DFT results

r2SCAN+rVV10 predicts that Pu(HF2)F3 [C2/c, #15] has a V/N of 13.8 Å3/atom.
r²SCAN gives a substitutionally disordered alloy of (MgxPd1−x)2Si (x = 0.738) [Fm-3m, #225] (remark: The cell didn't keep the structure that is given, since its atoms moved up to 1.1 Å from their sites, so its values are those of a distorted form) a V/N of 19.5 Å3/atom.
r²SCAN gives a substitutionally disordered alloy of MoxSn1−xNi3 (x = 0.5) [Pmmn, #59] a V/N of 12.0 Å3/atom.
r2SCAN+rVV10 gives Ba12RhPd5 [C2/m, #12] a V/N of 44.3 Å3/atom.
r²SCAN gives a random alloy of Zr0.938Cr0.062O2 [P21/c] a V/N of 11.7 Å3/atom.
r2SCAN+U gives a substitutionally disordered alloy of Ta2V0.083Ni0.917O6 [P42/mnm, #136] a V/N of 11.3 Å3/atom.
r²SCAN gives a substitutionally disordered alloy of Cu2ZrIn0.5Al0.5 [Fm-3m, #225] a V/N of 15.6 Å3/atom.
r²SCAN gives a substitutionally disordered alloy of Ba2LaRu0.5Bi0.5O6 [P-1, #2] a V/N of 16.3 Å3/atom.
r²SCAN predicts that a substitutionally disordered alloy of IrAl1−xScx (x = 0.267) [Pm-3m, #221] has a V/N of 14.2 Å3/atom.